Computed values

crystal & symmetry & case & observed & functional & remark & result \\
\hline
TiTaO$_{4}$ & Pnc2 & - & - & PBEsol & - & cell volume per atom 11.0 Å^3/atom \\
Yb$_{4}$Sb$_{2}$O & I4/mmm & - & - & PBE0 & 4f levels left out & theoretical band gap 1.80 eV \\
Zr$_{6}$CrSb$_{2}$ & P$\bar{6}$2m & - & - & optB86b-vdW & - & DOS within ~0.2 eV of E$_{F}$ 0.917 states/eV per atom \\
HfGeO$_{4}$ & Cmmm & - & - & HSE06 & - & theoretical direct band gap 3.422 eV; median ħω of optical transitions 11.84 eV \\
ZrMoSnS6 & Cm & - & - & rev-vdW-DF2 & - & cell volume per atom 21.0 Å^3/atom \\
W$_{3}$Co$_{2}$Al$_{3}$ & P$\bar{6}$2m & - & - & r²SCAN & - & calculated density 10.93 g/cm³; avg. NN distance r$_{NN}$ 2.594 Å; a-axis lattice constant 6.957 Å; unit-cell parameter c 2.720 Å; mean bond length between the W site and its 12 nearest neighbours 2.692 Å \\
CaYAu$_{2}$Ga$_{4}$ & Amm2 & - & - & MS0 & doubtful: it includes the strain energy of another functional's geometry & formation enthalpy -0.76 eV per atom \\
Pd$_{12}$AuIn$_{3}$ & P4/mmm & - & - & PBEsol & - & formation enthalpy -0.35 eV per atom \\
Sc$_{2}$Pt$_{11}$AuIn$_{2}$ & I4/mmm & - & - & PET-OMat-S (machine-learned potential) & - & formation enthalpy -0.70 eV per atom \\
C$_{12}$H$_{4}$I$_{4}$O$_{2}$S$_{4}$ & P$\bar{1}$ & (100) in-plane biaxial strain of -0.5% & - & r²SCAN+rVV10 & - & longest O–neighbour distance in the first coordination sphere 1.239 Å; out-of-plane strain ε$_{⊥}$ for the (100) orientation 0.435 % \\
TiNb$_{6}$In & Amm2 & at 4.5 GPa & - & SevenNet-0 (machine-learned potential) & - & cell volume per atom 18.1 Å^3/atom \\
InGeTe3 & P-31m & +0.5% biaxial strain in the (0001) plane & - & r²SCAN+rVV10 & - & strain energy 0.414 meV per atom; avg. in-plane stress (+ = tension) 0.468 GPa \\
C$_{4}$H$_{10}$N$_{4}$O$_{2}$ & P$\bar{1}$ & at 4 GPa & - & HSE06+D3 & - & longest N–neighbour distance in the first coordination sphere 1.021 Å; volumetric strain -14.69 % \\
SnGe$_{4}$SSe$_{4}$ & R3m & - & - & MACE-MPA-0 (machine-learned potential) & doubtful: it includes the strain energy of another functional's geometry & formation enthalpy -0.25 eV per atom \\
MnAl & Pm$\bar{3}$m & uniaxial [111] strain of +0.75% & unstrained MnAl (τ, P4/mmm): ordered moment 1.94 μB (for Mn) & PBEsol+SOC & - & DOS within ~0.2 eV of E$_{F}$ 1.054 states/eV per atom; maximum local spin moment 1.852 Bohr magnetons; largest magnitude of the atomic orbital moment μ$_{L}$ 0.039 Bohr magnetons \\
B$_{7}$NP$_{6}$ & I$\bar{4}$m2 & - & - & SevenNet-0 (machine-learned potential) & - & cell volume per atom 10.8 Å^3/atom \\
GaAl$_{6}$NSb$_{6}$ & Cm & - & - & r²SCAN & - & calculated density 4.505 g/cm³; avg. NN distance r$_{NN}$ 2.451 Å; a-axis lattice constant 17.87 Å; unit-cell edge length b 4.217 Å; unit-cell parameter c 10.23 Å; interaxial angle β in the conventional cell 111.1 deg \\
RbCuC$_{2}$ & P4$_{2}$/mmc & - & - & PBEsol & - & effective mass of electrons 0.42 m_e \\
Y$_{2}$NbVO$_{8}$ & I$\bar{4}$m2 & (110) in-plane biaxial strain of -0.5% & - & HSE06 & - & cell volume per atom 13.8 Å^3/atom \\
Pb$_{3}$CdS$_{4}$ & P4/mmm & - & - & revTPSS & - & formation enthalpy -0.50 eV per atom \\
Fe$_{3}$AlGe$_{2}$ & P6/mmm & - & - & PBEsol & - & cell volume per atom 13.9 Å^3/atom \\
Ag$_{2}$P$_{2}$S$_{7}$ & C2/m & - & - & MACE-MPA-0 (machine-learned potential) & - & bulk modulus K 29 GPa \\
C$_{8}$H$_{6}$N$_{2}$O$_{2}$S$_{4}$ & P$\bar{1}$ & at 1.5 GPa & - & BEEF-vdW & - & theoretical direct band gap 1.060 eV \\
Rb$_{4}$HfSe$_{4}$ & I$\bar{4}$2m & (001) in-plane biaxial strain of +0.75% & - & LDA & - & theoretical band gap 1.89 eV \\